Calculations on a silicon–hafnium defect pair (Si_Al–Hf_Al) in theta-Al2O3 (charge +1, spin 1/2, on the Al site with 4 O at a mean 1.77 Å and the Al site with 6 O at a mean 1.93 Å, about Cs symmetry, nucleus: Al with 6 O at 1.81 to 2.00 Å, 3.05 Å from the atom with the most spin, mean of 2 alike) with DD-PBE0 on HSE06 geometries (remark: this charge is never the stable one; the isotropic part lacks core polarization) yield an isotropic ²⁷Al hyperfine coupling a of 60.2 MHz and an axial ²⁷Al hyperfine coupling b (A∥ = a + 2b) of 1.74 MHz. With HSE06, we obtain for an iridium-on-aluminum substitution in wurtzite AlN (charge -1, spin 3/2, about C3v symmetry, nucleus: Al with 4 N at 1.84 to 1.91 Å, 3.01 Å from the atom with the most spin, mean of 3 alike) (remark: the isotropic part lacks core polarization) an isotropic ²⁷Al hyperfine coupling a of 3.79 MHz and an axial ²⁷Al hyperfine coupling b (A∥ = a + 2b) of 0.56 MHz.